Computed values

crystal & symmetry & system & functional & remark & result & measured \\
\hline
CsCu3O2 & P-3m1 & holes & r²SCAN with spin–orbit coupling & - & thermopower S with 1e+18 carriers/cm³ at 900 K 762 uV/K; thermopower S with 1e+19 carriers/cm³ at 900 K 563 uV/K; thermopower S with 1e+20 carriers/cm³ at 900 K 366 uV/K; thermopower S with 1e+21 carriers/cm³ at 900 K 177 uV/K & - \\
Y3MgO & Pm-3m & O 1s core level, reference: IrO2, in space group 136 & r2SCAN meta-GGA & - & Fermi-referenced E_B 531.30 eV; binding energy shift ΔE_B 1.30 eV; initial-state BE shift 0.75 eV; screening contribution to the core-level shift 0.55 eV & - \\
stillwellite-type LaGeBO5 & No. 144 & - & r2SCAN meta-GGA & - & mean linear expansion coefficient α at 100 K 1.7 10⁻⁶/K; mean linear expansion coefficient α at 200 K 3.2 10⁻⁶/K; mean linear expansion coefficient α at 300 K 4.2 10⁻⁶/K; mean linear expansion coefficient α at 400 K 4.9 10⁻⁶/K; mean linear expansion coefficient α at 500 K 5.3 10⁻⁶/K; mean linear expansion coefficient α at 700 K 5.8 10⁻⁶/K & - \\
monoclinic AgZnF4 & No. 14 & - & r2SCAN meta-GGA & - & √⟨u_a²⟩ of Ag at 298 K 0.101 Å; rms displacement u_rms of Ag along [010] at T = 298 K 0.108 Å; r.m.s. amplitude of thermal vibration of Ag along the c-axis at T = 298 K 0.109 Å; √⟨u_a²⟩ of Zn at 298 K 0.092 Å; rms displacement u_rms of Zn along [010] at T = 298 K 0.100 Å; r.m.s. amplitude of thermal vibration of Zn along the c-axis at T = 298 K 0.100 Å & - \\
L21 DyAg2In & - & - & r2SCAN meta-GGA & - & Δ_SC (no 4f moments) 0.018 meV; superconducting penetration depth λ_L (4f moments omitted) 47 nm; superconducting coherence length without 4f magnetic moments 6400 nm; renormalized Sommerfeld coefficient γ_0(1 + λ_ep) 4.6 mJ/(K² mol of formula units); density of states at the Fermi level for both spins 0.35 per eV per atom; plasma frequency ω_p 4.9 eV & - \\
hexagonal ordered MoSe1.5S0.5 & No. 187 & - & r²SCAN+rVV10 and r²SCAN & signs depend on the cell's orientation & piezoelectric strain constant d22 0.0 pC/N & - \\
orthoferrite YbFeO3 & Pnma & - & HSE06 hybrid DFT & - & electronic dielectric constant 5.04; refractive index n 2.25; optical anisotropy Δn 0.045; sub-bandgap reflectance 0.147; electronic polarisability 7.56 Å³ per formula unit & size of the birefringence 0.042 (orthorhombic perovskite, at 633 nm) \\
orthorhombic Ca2TaWN5 & No. 36 & - & r2SCAN meta-GGA & - & highest LO frequency of the IR-active modes 939 cm⁻¹ & - \\
monoclinic NiBi2 & No. 12 & - & r2SCAN meta-GGA & - & room-temperature resistivity 35.0 micro-ohm cm & - \\
orthorhombic Co6GaAl5 & No. 65 & - & r2SCAN meta-GGA & - & √⟨u_a²⟩ of Co at 298 K 0.059 Å; rms displacement u_rms of Co along [010] at T = 298 K 0.059 Å; r.m.s. amplitude of thermal vibration of Co along the c-axis at T = 298 K 0.058 Å; √⟨u_a²⟩ of Ga at 298 K 0.061 Å; rms displacement u_rms of Ga along [010] at T = 298 K 0.061 Å; r.m.s. amplitude of thermal vibration of Ga along the c-axis at T = 298 K 0.059 Å & - \\
skutterudite Sn3Ir2Te3 & R-3 & - & r²SCAN and r²SCAN+rVV10 & - & electronic dielectric constant 16.1; ionic permittivity 6.15; refractive index n 4.01; optical anisotropy Δn 0.006; sub-bandgap reflectance 0.361; electronic polarisability 40.9 Å³ per formula unit & - \\
monoclinic MgWO4 & No. 13 & at 600 K & r2SCAN meta-GGA & - & phonon frequency below which 50% of the heat is carried 65 cm⁻¹; phonon frequency below which 90% of the heat is carried 350 cm⁻¹ & - \\
ZnAl2Te3Se & P1 & electrons & r²SCAN with spin–orbit coupling & - & thermopower S with 1e+18 carriers/cm³ at 900 K -553 uV/K; thermopower S with 1e+19 carriers/cm³ at 900 K -360 uV/K; thermopower S with 1e+20 carriers/cm³ at 900 K -202 uV/K; thermopower S with 1e+21 carriers/cm³ at 900 K -103 uV/K & - \\
L21 Ni2MnSn & - & - & r2SCAN meta-GGA & - & Ni-projected ⟨ω_ph⟩ 147 cm⁻¹; Mn-projected ⟨ω_ph⟩ 186 cm⁻¹; Sn-projected ⟨ω_ph⟩ 144 cm⁻¹ & - \\
orthorhombic TeO3 & No. 62 & at 600 K & r2SCAN meta-GGA & - & lattice thermal conductivity along the a axis within a single 100 nm grain 14 W/(m·K); lattice contribution to the thermal conductivity along b within one grain of size 100 nm 13 W/(m·K); intragranular κ_lat along the c axis (grain size 100 nm) 13 W/(m·K) & - \\
triclinic AlPSe3S & No. 1 & at 600 K & r²SCAN+rVV10 & - & median mean free path of heat-carrying phonons 20 nm; median group velocity of heat-carrying phonons 2.1 km s⁻¹; median lifetime of the phonons responsible for heat conduction 8.6 ps & - \\